Simulation summary

crystal & system & theory & remark & out-of-plane polarization in the film's middle as a share of the bulk's [%] \\
\hline
a shorted capacitor of wurtzite Al0.86Sc0.14N (0001) between Ru(0001) electrodes & 8 cation planes thick, ordered alloy with zigzag chains of the rarer cation, hcp Ru strained to fit the film, abrupt single-domain model & r2SCAN+rVV10 & not checked against measurements & 101 \\
capacitor stack at 0 V (film: wurtzite AlN (0001), both electrodes: Ru (0001)) & 6 cation planes thick, hcp Ru strained to fit the film, abrupt single-domain model & r2SCAN+rVV10 & not checked against measurements; the film is so thin that its interfaces distort its middle & 100 \\
short-circuited Pt(111)/wurtzite Al0.67Sc0.33N(0001)/Pt(111) capacitor & 8 cation monolayers, chemically ordered with zigzag rows of the minor cation, single-domain state, abrupt contacts to fcc Pt strained onto the film & r2SCAN+rVV10 & not checked against measurements & 102 \\
polar Pca2_1 Hf0.5Zr0.5O2(001) slab between the (110) faces of two molybdenum electrodes shorted together & 8-cation-plane ordered alloy film, Mo (bcc) strained to match, abrupt contacts, down-polarized single-domain state, P vs. cubic fluorite, top contact with 1/2 added H per terminal cation & r2SCAN+rVV10 & not checked against measurements & 99 \\
short-circuited Al(111)/wurtzite Al0.67Sc0.33N(0001)/Al(111) capacitor & 8 cation planes thick, ordered alloy with zigzag chains of the rarer cation, fcc Al strained to fit the film, abrupt single-domain model, with 1/3 O added for each outermost cation at its top interface, polarized away from the top interface & r2SCAN+rVV10 & not checked against measurements; an electrode reconstructed & 94 \\
slab of hexagonal wurtzite AlN(0001) in contact on both sides with the Mo-terminated surface of short-circuited MoN(0001) electrodes & 8 cation layers thick, NiAs-type MoN strained to match the film, abrupt interfaces, single domain & r2SCAN+rVV10 & not checked against measurements & 101 \\
tetragonal P4mm BaTiO3(001) ferroelectric capacitor with Pt(001) electrodes under short-circuit boundary conditions & 16 cation planes thick, ending in TiO2 below and BaO above, fcc Pt strained to fit the film, abrupt single-domain model, polarized toward the top interface & r2SCAN+rVV10 & not checked against measurements & 114 \\
a shorted capacitor of tetragonal (P4mm) PbTiO3 (001) between RuO2-ended SrRuO3(001) electrodes & 17 cation planes thick, ending in PbO, cubic perovskite SrRuO3 strained to fit the film, abrupt single-domain model & r2SCAN+rVV10 & not checked against measurements; a band edge is near the Fermi level in r2SCAN+rVV10, so carriers may spill into the film & 76 \\
a shorted capacitor of wurtzite Al0.75Sc0.25N (0001) between N-ended TaN(111) electrodes & 8 cation planes thick, ordered alloy with zigzag chains of the rarer cation, rock-salt TaN strained to fit the film, abrupt single-domain model & r2SCAN+rVV10 & not checked against measurements; an electrode reconstructed & 102 \\
VN(001)/P4mm-BaTiO3(001)/VN(001) capacitor under short-circuit boundary conditions & 17 cation planes thick, ending in BaO, rock-salt VN strained to fit the film, abrupt single-domain model & r2SCAN+rVV10 & not checked against measurements; carriers spilled into the film in r2SCAN+rVV10, so barriers and fields reflect a pinned band edge, not the interface & 112 \\
a shorted capacitor of tetragonal (P4mm) BaTiO3 (001) between RuO2-ended SrRuO3(001) electrodes & 17 cation planes thick, ending in BaO, at -3% biaxial strain, cubic perovskite SrRuO3 strained to fit the film, abrupt single-domain model & r2SCAN+rVV10 & not checked against measurements; carriers spilled into the film in r2SCAN+rVV10, so barriers and fields reflect a pinned band edge, not the interface & 82 \\
short-circuited Mo(110)/wurtzite Al0.75Sc0.25N(0001)/Mo(110) capacitor & film thickness: 8 cation planes, alloy order: zigzag minority-cation chains, electrodes: bcc Mo strained to the film, interfaces: abrupt, single domain & r2SCAN+rVV10 & not checked against measurements; the electrode is strained by up to 6.3% & 103 \\
(001)-oriented ferroelectric BaTiO3 film (P4mm) sandwiched between short-circuited nickel-terminated NiAl(001) electrodes & BaO-terminated film of 17 cation planes, NiAl electrodes (CsCl structure) coherently strained to the film, sharp interfaces, monodomain & r2SCAN+rVV10 & not checked against measurements & 93 \\
tetragonal P4mm PbTiO3(001) ferroelectric capacitor with Pt(001) electrodes under short-circuit boundary conditions & 13 cation planes thick, ending in TiO2, fcc Pt strained to fit the film, abrupt single-domain model & r2SCAN+rVV10 & not checked against measurements; a band edge is near the Fermi level in r2SCAN+rVV10, so carriers may spill into the film & 91 \\
a shorted capacitor of polar (Pca21) Hf0.5Zr0.5O2 (111) between Ru(0001) electrodes & 6 cation planes thick, ordered alloy, hcp Ru strained to fit the film, abrupt single-domain model, polarization counted from cubic fluorite, with Si in place of all the outermost cations at its top interface, polarized toward the top interface & r2SCAN+rVV10 & not checked against measurements; the film became distorted at an interface & 120 \\
a shorted capacitor of polar (Pca21) Hf0.5Zr0.5O2 (001) between Cu(110) electrodes & 8 cation planes thick, ordered alloy, fcc Cu strained to fit the film, abrupt single-domain model, polarization counted from cubic fluorite & r2SCAN+rVV10 & not checked against measurements & 108 \\